First-principles data

We ran SevenNet-0 (machine-learned potential) on As1 P2 Sb5 Ti8 in Fmm2 (remark: doubtful: it relaxed to a cell whose proportions differ from the given one's by over 8%) and found that its lowest optical phonon at the zone centre (negative if imaginary) is 43.55 cm⁻¹.
We ran DFT-PBEsol on I3 Lu1 O9 in P21/c and found that its shear modulus (Hill average) is 28.35 GPa, its Young's modulus (Hill average) is 66.11 GPa, its Poisson's ratio (Hill average) is 0.166, its longitudinal speed of sound in a polycrystal is 3.362 km/s and its transverse speed of sound in a polycrystal is 2.127 km/s.
We ran PBEsol+SOC on Hg2 S1 Sn2 Te3 in Pmmm and found that its computed band gap is 0.00 eV.
When Al5 As4 Ga1 Sb2 in P3m1 is calculated with DFT-PBEsol, the volume is 24.9 Å³/atom.